Simulation summary

When NaH6SeO6F (R3) (lattice fixed to that of NaH6TeO6F) is calculated with PBEsol, the calculated band gap is 3.18 eV. When In2AlGaO6 (R3) is calculated with PBEsol, the calculated band gap is 2.12 eV. Experimentally, unstrained TiO2 (rutile, P42/mnm) has a band gap of 3.05 eV (approximate). We ran GW (G0W0 from PBEsol) on rutile titanium dioxide (P42/mnm) ((001)-plane biaxial strain: -1.2%) and found that its calculated band gap is 3.23 eV. When η-Cu2In (under 6 GPa pressure) is calculated with MS2, the calculated band gap is 0.00 eV.